rhombohedral Rb$_3$Y$_3$PuS$_8$ (space group R$\bar{3}$m) / r2SCAN+rVV10 / depth of the other spin channel's band edge below the valence band maximum: 0.47 eV / opposite-spin CBM relative to the overall CBM: 1.15 eV